| formula | system | theory | remark | result |
|---|---|---|---|---|
| a-SiO<sub>2</sub> with 4.1 OH/nm² | reaction O-SiCl3* + H2O → O-SiCl2(OH)* + HCl (co-reactant's ligand exchange; following O-H* + SiCl4 → O-SiCl3* + HCl; the grafted Si is bonded to one O of the surface), A = 1.45 nm² per surface cell | transition-state theory on rev-vdW-DF2//r²SCAN+rVV10 | r2SCAN+rVV10 missed its lab check on barriers; a higher saddle may lie on the way; one patch of a glass that a learned potential made | log10 of the rate of crossing the barrier in s⁻¹ (from the gas at 1 Torr, per free site, 100 °C) -2.7; log10 of the rate of crossing the barrier in s⁻¹ (from the gas at 1 Torr, per free site, 200 °C) -2.0; log10 of the rate of crossing the barrier in s⁻¹ (from the gas at 1 Torr, per free site, 300 °C) -1.5; log10 of the rate of crossing the barrier in s⁻¹ (from the gas at 1 Torr, per free site, 400 °C) -1.2; log10 of the rate constant of crossing the barrier in s⁻¹ (from the adsorbed state, 100 °C) 0.9; log10 of the rate constant of crossing the barrier in s⁻¹ (from the adsorbed state, 200 °C) 2.9 |
| low-density amorphous structure of InGaZnO<sub>4</sub> at 4.75 grams per cubic centimetre | Zn atom (bonded to 4 O at 1.94 to 2.12 Å), sample 5, generated by quenching, no defect introduced | HSE06 on r²SCAN geometries | such values missed their lab check; a learned potential made the glass | quadrupole coupling C_Q of ⁶⁷Zn 24.3 MHz |
| bare Ru(0001) slab | surface Ru atom (bonded to 9 Ru, and to S of the adsorbate; level with the adsorbate-free surface's top heavy atom; one of 2 alike) beside reacted HexSH (split into C6H13S (on Ru) and H (on Ru)), adsorbed at an areal density of 0.99/nm² | r²SCAN+rVV10 | other products may be lower | shortest bond length Ru-Ru 2.59 Å; longest bond length Ru-Ru 2.80 Å; bond length Ru-S (to the adsorbate) 2.31 Å |